Computed values

Q: What does r2SCAN meta-GGA give for the (122) surface of MgCo6AsP3 (space group Amm2) (ending in CoP over 3 Co and, on the other side, ending in P over AsP)?
A: The mean surface energy is 1.51 J/m² and the mean tensile surface stress averaged over directions is 2.0 N/m.

Task: estimate the r2SCAN meta-GGA result for a (10-11)-oriented surface of La2MgRuO6 (space group R-3) (top layer O, then LaO, O and Ru, from the bulk band edges).
Answer: ionization energy 3.6 eV